Relaxed structures from a DFT study of P on C's site next to Sc on Si's site in SiC (P63mc); 4H polytype, on the quasi-cubic site of C and the quasi-cubic site of Si

They can include metastable forms, forms that only their symmetry keeps from distorting, and reference structures, such as a clean host or a free molecule. Many lattices were held, and may come from another functional. Learned potentials proposed many of the starting structures, and made any amorphous part.

A supercell with the defect (79 C, 1 P, 1 Sc and 79 Si atoms, charge +1, net moment 1 μB), relaxed in HSE06:
160
Lattice="-6.1558 10.6622 0 7.6948 -2.6655 -10.0772 -12.3116 -5.3311 0" pbc="T T T"
Si 0.013 -5.323 -10.075
Si -3.052 -5.239 -10.054
Si -1.54 -2.63 -10.072
Si -3.083 -0.009 -10.076
Si -7.602 2.644 -10.054
Si -4.584 2.656 -10.075
P -10.757 2.675 -8.321
C -6.182 -5.287 -8.19
C -3.044 -5.274 -8.178
C -7.695 -2.664 -8.19
C -4.621 -2.663 -8.191
C 1.514 -2.661 -8.185
C 4.559 -2.666 -8.197
C -1.534 -2.639 -8.183
C -9.207 -0.041 -8.189
C -6.152 0 -8.188
C -3.077 -0.005 -8.183
C 0.003 0.007 -8.186
C 3.075 -0.001 -8.186
C -1.542 2.642 -8.185
C -7.628 2.669 -8.176
C -4.592 2.664 -8.188
C 1.54 2.667 -8.186
C -6.154 5.334 -8.188
C -3.084 5.327 -8.193
C -0.029 5.282 -8.197
Si -6.173 -3.529 -7.556
Si -3.064 -3.508 -7.551
Si -0.01 -3.55 -7.556
Si -7.68 -0.913 -7.556
Si -4.617 -0.89 -7.561
Si 1.531 -0.885 -7.557
Si 4.611 -0.889 -7.56
Si -3.071 1.766 -7.554
Si 0.003 1.773 -7.555
Si 3.078 1.778 -7.565
Si -4.616 4.44 -7.558
Si -1.561 4.409 -7.565
Si 1.537 4.44 -7.559
Si -3.118 7.105 -7.565
Si -4.617 -6.01 -7.494
Si -1.53 -0.872 -7.548
Si -9.053 1.675 -7.492
Si -6.106 1.773 -7.546
Si -7.681 4.452 -7.543
Si -0.18 7.005 -7.515
C -7.684 -6.225 -5.669
C -9.232 -3.552 -5.669
C -6.16 -3.55 -5.66
C -3.084 -3.547 -5.665
C -10.773 -0.874 -5.669
C -7.694 -0.891 -5.661
C -4.624 -0.892 -5.67
C 1.535 -0.885 -5.65
C -6.146 1.776 -5.655
C -3.079 1.775 -5.662
C -7.696 4.443 -5.654
C -4.62 4.441 -5.662
C -1.545 4.442 -5.673
C -6.162 7.107 -5.664
C -3.082 7.104 -5.674
C -1.533 -0.881 -5.643
C -12.334 1.765 -5.649
C -9.204 1.767 -5.632
C 0.002 1.776 -5.649
C -10.77 4.473 -5.634
Si -3.091 -0.002 -5.052
Si 3.093 -0.003 -5.069
Si -10.771 2.667 -5.062
Si -1.543 2.674 -5.054
Si 1.544 2.684 -5.068
Si -4.613 7.989 -5.056
Si -6.161 -5.32 -5.025
Si -7.694 -2.663 -5.038
Si -4.622 -2.662 -5.038
Si -1.546 -2.668 -5.049
Si -9.226 -0.007 -5.025
Si -6.155 -0.001 -5.037
Si 0.004 0.004 -5.011
Si -7.675 2.671 -5.018
Si -4.611 2.667 -5.032
Si -9.224 5.344 -5.022
Si -6.153 5.333 -5.035
Si -3.08 5.33 -5.044
Si -0.007 5.322 -5.032
Si -1.551 7.997 -5.032
C -9.19 -5.341 -3.186
C -10.76 -2.622 -3.185
C -6.166 -0.001 -3.151
C -3.11 -0.012 -3.177
C -10.774 2.663 -3.167
C -1.544 2.694 -3.177
C -3.075 5.332 -3.158
C -7.72 7.975 -3.176
C -4.594 7.977 -3.179
C -7.694 -2.664 -3.147
C -4.621 -2.668 -3.149
C -12.313 -0.001 -3.147
C -9.232 0.009 -3.145
C -13.85 2.665 -3.147
C -7.689 2.671 -3.139
C -4.616 2.666 -3.144
C -12.303 5.33 -3.145
C -9.233 5.326 -3.144
C -6.154 5.332 -3.146
C 0.013 0.007 -3.045
Si -10.66 -4.377 -2.627
Si -1.65 0.95 -2.552
Si -6.156 8.756 -2.553
Si -7.668 -4.438 -2.524
Si -12.314 -1.773 -2.529
Si -9.218 -1.754 -2.522
Si -6.154 -1.774 -2.517
Si -3.084 -1.781 -2.525
Si -13.853 0.888 -2.521
Si -10.775 0.892 -2.523
Si -7.695 0.896 -2.517
Si -4.637 0.889 -2.515
Si -9.236 3.549 -2.521
Si -15.386 3.55 -2.53
Si -12.307 3.552 -2.523
Si -6.152 3.558 -2.511
Si -3.084 3.567 -2.517
Si -10.765 6.219 -2.517
Si -7.699 6.203 -2.511
Si -4.608 6.208 -2.518
C -10.404 -4.229 -0.743
Sc 0.055 0.027 -0.676
C -1.769 1.004 -0.709
C -6.169 8.622 -0.71
C -12.316 -1.784 -0.628
C -6.155 -1.773 -0.622
C -9.203 -1.733 -0.625
C -13.853 0.889 -0.626
C -10.783 0.887 -0.626
C -7.705 0.9 -0.624
C -4.671 0.885 -0.623
C -9.246 3.535 -0.625
C -15.396 3.555 -0.628
C -12.309 3.551 -0.625
C -6.159 3.555 -0.619
C -3.095 3.582 -0.623
C -13.798 6.227 -0.627
C -10.76 6.216 -0.624
C -7.722 6.174 -0.621
C -4.6 6.19 -0.624
C -9.238 8.881 -0.631
Si -12.32 0.004 -0.004
Si -6.184 0.003 0
Si -3.132 0.003 -0.017
Si -13.847 2.66 -0.003
Si -7.698 2.671 -0.001
Si -4.625 2.663 -0.004
Si -1.577 2.684 -0.009
Si -9.242 5.302 0
Si -6.159 5.327 -0.003
Si -3.08 5.33 -0.001
Si -7.718 7.946 -0.017
Si -10.775 7.993 -0.006
Si -4.617 7.954 -0.009
